First-principles data

FePd3 (110) (No. 47), thickness t = 8.9 Å
functional: DFT (PBE)
calculated band gap: 0.00 eV
experimental value: bulk FePd3 (Pm-3m): band gap 0 eV (a metal, no gap)

AuCo2NiSn4 (No. 10)
functional: DFT (r2SCAN)
calculated band gap: 0.00 eV

CaLi2, (10-10) slab, with a thickness of about 11 Å
functional: hybrid DFT (HSE06)
calculated band gap: 0.00 eV

Ga3AsSbP (No. 8)
functional: DFT (r2SCAN)
calculated band gap: 0.58 eV

zinc blende CdO (110), thickness t = 7.1 Å
functional: hybrid DFT (HSE06)
calculated band gap: 1.74 eV
experimental value: bulk CdO (Fm-3m): optical gap 2.3 eV (direct)

GeBiSbSe4 (No. 160), nanosheet, 1-layer slab
functional: rev-vdW-DF2
remark: doubtful: the gap is so narrow that the bands may be crossed or inverted
calculated band gap: 0.05 eV

Ta2AsP (010) (No. 44), thickness t = 3.4 Å
functional: DFT (PBE)
remark: doubtful: the gap is so narrow that the bands may be crossed or inverted
calculated band gap: 0.07 eV

Ti2Pt2GeSi (11-20) (No. 160), thickness t = 8.3 Å
functional: HSE03
remark: doubtful: the step to a band edge, which was taken from another method's bands, may not hold here
calculated band gap: 0.26 eV